wurtzite-type AlN with erbium substituted on 50% of the cation sites, unstressed single-domain crystal, disorder represented by a single Al24Er24N48 quasirandom cell by HSE06 (remark: the same calculation in r2SCAN+rVV10 missed its lab check) => 33 component of the piezoelectric strain tensor d 34.0 pm/V, 31 component of the piezoelectric strain tensor d -13.8 pm/V, 15 component of the piezoelectric strain tensor d -2.8 pm/V, effective d33,f of a film clamped by its substrate, along c 15.10 pm/V